Q: What does DD-PBE0 on HSE06 geometries give for a substitutional lanthanum impurity at the zirconium site complexed with a substitutional strontium impurity at the hafnium site in ordered Hf0.5Zr0.5O2 (Pc, #7) (polar orthorhombic phase, Hf and Zr in alternate (001) planes, charge 0, spin 1/2, about C1 symmetry, nucleus: Zr with 8 O at 2.03 to 2.59 Å, 2.2 Å from the atom with the most spin) (remark: the defect's images may have set the spin's place; the isotropic part is numerically unsure by about 3 MHz; the isotropic part lacks core polarization)?
A: The isotropic ⁹¹Zr hyperfine coupling a is 11.4 MHz.

Task: estimate the r2SCAN on HSE06 geometries result for a substitutional niobium impurity at the zirconium site complexed with a missing oxygen atom in m-ZrO2 (charge 0, spin 1/2, on the O site with 4 Zr at a mean 2.21 Å, about C1 symmetry, nucleus: Zr with 6 O at 2.03 to 2.31 Å, 3.35 Å from the atom with the most spin) (remark: hardly checked against measurements for such a metal; the isotropic part is numerically unsure by about 3 MHz; the isotropic part lacks core polarization; in a test radical the isotropic part was over 25% off the all-electron value).
Answer: isotropic ⁹¹Zr hyperfine coupling a 8.89 MHz

Task: estimate the PBEsol on HSE06 geometries result for a vacancy of O next to a vacancy of O in ZrSiO4 (I41/amd) (charge +1, spin 1/2, about C2v symmetry, nucleus: Zr with 6 O at 2.11 to 2.23 Å, 2.95 Å from the atom with the most spin) (remark: hardly checked against measurements for such a metal; much of the isotropic part may be the PAW potential's error; the isotropic part is numerically unsure by about 3 MHz; the orbital term is left out, and may be large; the isotropic part lacks core polarization).
Answer: isotropic ⁹¹Zr hyperfine coupling a 29.1 MHz

Q: What does r2SCAN on HSE06 geometries give for a substitutional zirconium impurity at the hafnium site complexed with a substitutional zirconium impurity at the hafnium site in HfO2 (Pca2_1, #29) (charge -1, spin 1/2, about C1 symmetry, nucleus: Zr with 7 O at 2.08 to 2.40 Å, part of the defect, 3.23 Å from the atom with the most spin) (remark: hardly checked against measurements for such a metal; much of the isotropic part may be the PAW potential's error; the isotropic part is numerically unsure by about 3 MHz; the electron may be partly the host's own; the orbital term is left out, and may be large; the isotropic part lacks core polarization; in a test radical the isotropic part was over 25% off the all-electron value)?
A: The isotropic ⁹¹Zr hyperfine coupling a is 42.5 MHz.